At the Quantum ESPRESSO (PBE, equivalent core) level, the CH2-bridged Si dimer with H on the left atom and OH on the right at +2% applied strain shows an O 1s CLS of -0.31 eV and a Si 2p XPS shift of the left-hand atom of 0.64 eV. At the Quantum ESPRESSO (PBE, equivalent core) level, the +1.5%-strained H3CO–Si(NH)–O–Si(NH)–CN dimer structure shows an O 1s CLS of 0.19 eV. According to r²SCAN ΔSCF with a full core hole, the H3CO–Si(O)(O)–Si–NH2 surface dimer under +0.5% strain has an O 1s CLS of 0.34 eV and a Si 2p XPS shift of the left-hand atom of 2.56 eV. At the VASP (PBE, half hole) level, the F–Si–O–Si(NH)–Br dimer structure under −1% strain shows an O 1s CLS of -0.75 eV and a Si 2p XPS shift of the left-hand atom of 1.96 eV. According to VASP (PBE, initial state), the H–Si(μ-O)Si–OH surface dimer has an O 1s CLS of -0.02 eV and a Si 2p XPS shift of the left-hand atom of 0.41 eV. According to r²SCAN ΔSCF with a full core hole, the +1.5%-strained H2N–Si–CH2–Si(O)(O)–F dimer structure has an O 1s CLS of -0.32 eV and a Si 2p core-level shift of the right atom of 3.32 eV. At the VASP (PBE, initial state) level, the H–Si–Si–OCH3 dimer with O inserted into the dimer bond (+2% applied strain) shows an O 1s CLS of -0.16 eV, a Si 2p XPS shift of the left-hand atom of 0.46 eV and a Si 2p core-level shift of the right atom of 0.80 eV. At the VASP (PBE, half hole) level, H2N–Si–O–Si–F dimers at +0.5% strain shows an O 1s CLS of -0.91 eV and a Si 2p core-level shift of the right atom of 1.99 eV. At the VASP (PBE, initial state) level, HO–Si–NH–Si(NH)–OCH3 dimers at −1% strain shows an O 1s CLS of -0.24 eV and a Si 2p core-level shift of the right atom of 0.78 eV. At the r²SCAN ΔSCF with a full core hole level, the +1.5%-strained HO–Si–CH2–Si(O)(O)–F dimer structure shows an O 1s CLS of -0.04 eV and a Si 2p core-level shift of the right atom of 3.36 eV.